Simulation summary

| compound | case | method | remark | E_seg,min (from a bulk Ru substitutional site, negative if bound) [eV] |
|---|---|---|---|---|
| P at the (10-12)[1-210] symmetric tilt grain boundary in hcp Ru | one solute atom per 0.69 nm² | PBEsol | the same calculation in r2SCAN missed its lab check | -1.52 |